DFT results

CdTl2Te2 (#11) was studied in r2SCAN meta-GGA, where its mean distance from the Tl site to its first shell of neighbours equals 3.553 Å.

Within GGA-PBEsol, NbNi2Ge2 (#139) is found to have an elastic constant C33 of 279.2 GPa, an elastic constant C44 of 57.50 GPa, a Poisson's ratio (Hill average) of 0.362, a longitudinal speed of sound in a polycrystal of 5.489 km/s, a transverse speed of sound in a polycrystal of 2.552 km/s and an elastic Debye temperature of 357.5 K.

Ca2Sr2SiGe (#74) (biaxially strained by +1.5% in the (001) plane) was studied in r2SCAN meta-GGA, where its hole mass (harmonic mean over directions) equals 0.489 m_e, its energy relative to the unstrained cell equals 1.918 meV/atom and its mean in-plane stress, positive in tension equals 0.689 GPa.

Zn5CdMgO7 (#160) was studied in MACE-MPA-0 (machine-learned potential) (remark: without LO-TO splitting), where its highest zone-center phonon frequency equals 578 cm⁻¹.

TiCaH4 (#166) was studied in r2SCAN meta-GGA, where its calculated band gap equals 0.00 eV.

Within r2SCAN meta-GGA, Mn2B2Ge (#65) (remark: doubtful: it includes the strain energy of another functional's geometry) is found to have a formation energy of 0.01 eV per atom.

Ga3B3As4Bi2 (P3m1) (+4.5% uniaxial strain along [11-20], other dimensions held) was studied in PET-OMAD-S (machine-learned potential), where its energy relative to the unstrained cell equals 16.15 meV/atom and its uniaxial stress, positive in tension equals 5.441 GPa.

InGaAl4As4P2 (Cm) was studied in r2SCAN+D3(BJ), where its volume equals 22.6 Å³ per atom.

Within GGA-PBEsol, IrGe4 (P3121) (+2% uniaxial strain along [11-20]) is found to have a density of states within about 0.4 eV of the Fermi level of 0.248 states/eV per atom, an energy relative to the unstrained cell of 2.811 meV/atom and a uniaxial stress, positive in tension of 2.679 GPa.

V2TiWO8 (#8) was studied in r2SCAN meta-GGA, where its lattice constant a equals 12.28 Å, its lattice constant b equals 3.860 Å, its lattice constant c equals 6.436 Å, its density equals 5.244 g/cm³, its mean distance to the nearest neighbour equals 1.865 Å and its β of the conventional cell equals 106.7 °.

Within r2SCAN meta-GGA, PbCdCs2O4 (#10) is found to have a lattice constant a of 6.092 Å, a lattice constant b of 3.546 Å, a lattice constant c of 7.024 Å, a density of 7.426 g/cm³ and a mean distance to the nearest neighbour of 2.440 Å.

As measured, PtGe (phase not stated) has a band gap of 0 eV (a metal, no gap). PtGe (#194) was studied in TM (remark: doubtful: the cell isn't fully relaxed), where its calculated band gap equals 0.00 eV.